## hydroxylated α-Al2O3(0001), with 15.3 bridging OH per nm², band of the O-H stretch of hydrogen-bonded OH bonded to two Al (one mode per cell) at the reacting site after the step O-HfCl3* + H2O → O-HfCl2(OH)* + HCl (earlier: HfCl4 binds at O-H and loses Cl as HCl), 1.4 nm² cell
DFT-PBEsol results
remark: the product may have lower forms
bond length averaged over the stretching bonds: 0.984 Å

## AlN(10-10) slab with a single H adsorbed on every top-layer N and a single NH2 on every top-layer Al, band of the antisymmetric N-H stretch of weakly hydrogen-bonded NH2 bonded to Al (4 modes per cell) at the reacting site after the step N-H* + MoO2Cl2 → N-MoO2Cl* + HCl, 0.9 nm² surface cell
DFT-PBEsol results
remark: not checked against measurements; the product may have lower forms
infrared intensity per cell for polarization perpendicular to the surface: 9.8 km/mol

## rutile TiO2 with 1 Sn for Ti in 8 formula units, (110) film at -2% biaxial strain, space group C2/m, the ideal rutile cell's axes a ≤ b
PBEsol on r2SCAN+rVV10 geometries results
remark: this method missed its lab check
ε_∞,aa: 6.60
b-axis optical permittivity: 6.60
ε_∞ (E ∥ c): 7.78

## polar orthorhombic (Pca21) ZrO2 with Pb on 6.25% of the cation sites and compensating vacancies on 3.12% of the O sites, stress-free, one quasi-random Zr30Pb2O62 cell, single domain, axis 1 the long one and 3 along the polarization as counted from fluorite
DFT (LDA) results
remark: not checked against measurements
elastic stiffness constant C44: 81 GPa
elastic stiffness constant C55: 82 GPa
elastic stiffness constant C66: 106 GPa

## wurtzite Al0.75Sc0.25N with O on 6.25% of the anion sites and compensating vacancies on 2.08% of the cation sites, (0001) film at -2% biaxial strain, one quasi-random Al35Sc12N45O3 cell, single domain
DFT-r2SCAN results
remark: the same calculation in r2SCAN+rVV10 missed its lab check
piezoelectric strain coefficient d33,f of a clamped thin film, normal to the film plane: 5.01 pm/V

## a-InGaZnO4 (low density, 4.75 g/cc), O atom (neighbours In at 2.12 Å (which has 5 O), In at 2.19 Å (5 O), In at 2.38 Å (5 O)), quenched structure 3, no defects, broadening of 1 eV, energy axis shifted so the ZnO peak matches experiment
r2SCAN with half a core hole results
remark: not checked against measurements; a learned potential made the glass
X-ray absorption cross-section σ at O K-edge peak 1 of 2: 1.23 Mb
X-ray absorption cross-section σ at the 2nd of 2 O K-edge peaks: 0.79 Mb

## dehydrated a-SiO2 (strained, exposed Si sites, 1.4 free OH nm⁻²), C atom (bonded to H, 2 C and Ru; one of 5 alike) of intact adsorbed (2,4-dimethylpentadienyl)(ethylcyclopentadienyl)ruthenium, θ = 0.69 nm⁻²
HSE06 ΔSCF on r2SCAN+rVV10 geometries results
remark: its lab check passed, but had no case like this; one small patch, and a learned potential made the glass; the surface is metastable, as it has a lower form
C 1s binding energy (referenced to the vacuum level of the adsorbate-free surface, calibrated to one measured line): 291.94 eV

## polar orthorhombic (Pca21) HfO2 with Ti on 6.25% of the cation sites, -3% biaxially strained (001) film, disorder represented by a single Hf30Ti2O64 SQS, concerted polarization flip along the tetragonal pathway
r2SCAN+rVV10 results
remark: the tetragonal structure is no minimum here, so the path may pass by others
transition-state volume per cation: 31.47 Å3
theoretical band gap E_g (at the transition state): 3.41 eV

## the reaction Rh(C2H4)2(acac)(g) + 18 O3(g) → Rh(s) + 9 CO2(g) + 11/2 H2(g) + 18 O2(g) + 2 H2O(g), acac: acetylacetonate
optB88-vdW//rev-vdW-DF2 results
remark: this method missed its lab check, putting depositions too far uphill
reaction energy without zero-point or thermal corrections: -60.47 eV
Δ_rG at 200 °C, p_i = 1 bar for every gas: -71.19 eV
Δ_rG at 300 °C, p_i = 1 bar for every gas: -73.28 eV
Δ_rG at 400 °C, p_i = 1 bar for every gas: -75.34 eV

## bare anatase TiO2(101), reaction HfCl3* → HfCl2* + Cl* (further dissociation; following HfCl4 → HfCl3* + Cl*; the grafted Hf is bonded to three O of the surface), 1.16 nm² cell
r2SCAN+rVV10 results
ZPE correction to the barrier: 0.00 eV
zero-point energy correction to the reaction energy: 0.00 eV

## bare α-MoO3(010), recoil ejection of O from the surface, kick along the outward normal to the O atom, which has 1 O-Mo bond to the surface and is outermost, 1.29 nm² cell at 0 K, one trajectory after a recoil of 7.439 eV
r2SCAN molecular dynamics results
normal kinetic energy of the O atom at 6.2 fs: 4.37 eV
normal kinetic energy of the O atom at 14.95 fs: 2.01 eV
normal kinetic energy of the O atom at 28.15 fs: 0.85 eV
normal kinetic energy of the O atom at 45.93 fs: 0.46 eV

## Ti3SiC2 (P63/mmc), Ru migration by the interstitial mechanism
DFT-r2SCAN results
net Bader charge of the Ru atom in the transition state: -1.70 e
magnetic moment of Ru at the transition state: 0.0 μ_B
saddle-point relaxation volume: 15.0 Å3
nearest ruthenium-silicon distance at the transition state: 2.27 Å
nearest ruthenium-titanium distance at the transition state: 2.59 Å

## single Co adatom on one layer of pseudomorphic Cu on Ru(0001)
transition-state theory on r2SCAN+rVV10 results
remark: not checked against measurements; a lower route may have been missed; the added element's arrangement is assumed; the prefactor is assumed, and may be tenfold off
surface exchange rate per path for the adatom at 25 °C: 1.2e+06 s⁻¹
surface exchange rate per path for the adatom at 100 °C: 2.2e+07 s⁻¹
surface exchange rate per path for the adatom at 250 °C: 6.2e+08 s⁻¹
surface exchange rate per path for the adatom at 400 °C: 4e+09 s⁻¹

## a free-standing (-201) film of 6 cation layers cut from β (C2/m) Ga2O3, indexed on a 12.2 × 3.0 × 5.8 Å cell, 2×1 cell, with 2 × (O replaced by 2 F) on each face per 45 Å² cell
r2SCAN+rVV10 results
remark: the same calculation in HSE06 missed its lab check; the k-mesh can miss a band edge
IP (bulk VBM, average of both sides): 8.52 eV

## the gas-phase dissociative electron attachment e⁻ + GeMe2(vinyl) → GeMe2 + C2H3⁻
CCSD(T)//ωB97X-D3(BJ) results
remark: not checked against measurements; a structure keeps a stray imaginary mode
0 K thermochemical limit for the reaction: 1.81 eV

## bond cleavage in gaseous GaOBr⁻ yielding GaO⁻ and a neutral Br atom
ωB97M-V//ωB97X-D3(BJ) results
remark: not checked against measurements
dissociation energy at 0 K: 2.36 eV

## gas-phase DEA reaction RuBr4 + e⁻ → RuBr3 + Br⁻
PBE0-D3(BJ)//ωB97X-D3(BJ) results
remark: not checked against measurements
0 K thermochemical limit for the reaction: -1.21 eV

## silicon-terminated FeB-type TiSi(100) with an atomically flat, uncontaminated surface, slab cut with (Si) as the second layer, 0.57 Å beneath the top one, primitive surface mesh
PBEsol + Boltzmann transport results
remark: the same calculation in r2SCAN missed its lab check on pure metals
1 - p (0 for a specular surface): 0.310
one surface's contribution to (ρ − ρ_0)d in a thick film, averaged over all current directions: 16.89 μΩ cm nm
(ρ_film − ρ_0)·t/2 for a thick film with two identical surfaces, j ∥ [010]: 18.02 μΩ cm nm
(ρ_film − ρ_0)·t/2 for a thick film with two identical surfaces, j ∥ [001]: 15.78 μΩ cm nm
drift-momentum loss fraction 1 − p on electron scattering, as calculated before relaxation (specular = 0): 0.299
surface-scattering contribution to the resistivity–thickness product per surface, thick-film limit, for fully diffuse scattering (p = 0): 54.54 μΩ cm nm

## the gas-phase dissociation SiF3(O2CH)⁺ → SiF3⁺ + O2CH
ωB97M-V//ωB97X-D3(BJ) results
remark: not checked against measurements
dissociation energy at 0 K: 3.24 eV

## 4H-carborundum (P63mc, #186), complex formed by an interstitial F atom and an interstitial O atom (F_{i}–O_{i}), 4H polytype, charge +1, Cs symmetry, local vibrational mode: the only one, mainly a stretch of C-O
HSE06 at r2SCAN's lattice results
harmonic wavenumber ν̃: 1220 cm⁻¹

## gaseous FeOCl, name: chlorooxoiron
PBE0-D3(BJ)//ωB97X-D3(BJ) results
remark: the quartet is spin-contaminated, so the true gap may differ much; a ground state's spin is unsure
ΔE_elec (quartet − sextet): 0.31 eV

## fluorinated monoclinic HfO2(-111), with 18.3 F per nm², reaction Hf(NH2)2* + 2 F* → Hf vacancy + HfF2(NH2)2(g) at a top Hf atom (originally bonded to already come out onto the surface, 6.3 Å from its site, and has 6 F), in a rebuilt form of the surface, 1.31 nm² cell
HSE06-D3(BJ)//r2SCAN+rVV10 results
remark: not checked against measurements; the surface has many rebuilt forms, and lower ones may exist; the surface is metastable, as it has a lower form
desorption energy of the etching product: 3.42 eV

## reaction Mo(N(CH3)2)4* → Mo(N(CH3)2)3* + N(CH3)2* on Mo(110) precovered with 1.7 N(CH3)2 per nm², supercell area of 1.75 nm²
harmonic transition-state theory on optB88-vdW//rev-vdW-DF2 results
remark: the same calculation in rev-vdW-DF2 missed its lab check on clean surfaces' barriers; may be too fast, as any rise to the separated fragments isn't counted
log10 of the forward rate coefficient in s⁻¹ at 200 °C: 12.3
log10 of the forward rate coefficient in s⁻¹ at 300 °C: 12.4
log10 of the forward rate coefficient in s⁻¹ at 400 °C: 12.5
log10(reaction probability per collision from the gas) at 300 °C, site blocking by the layer ignored: 0.0

## magnesia, magnesium divacancy (Va_{Mg}–Va_{Mg}), charge -2, spin 1, about D2h symmetry, nucleus: Mg with 6 O at 2.04 to 2.16 Å, 2.11 Å from the atom with the most spin, mean of 4 alike
PBEsol on HSE06 geometries results
remark: the isotropic part lacks core polarization
²⁵Mg Fermi contact term a_iso: 1.30 MHz
²⁵Mg axial hyperfine parameter b (A∥ = a + 2b): -0.09 MHz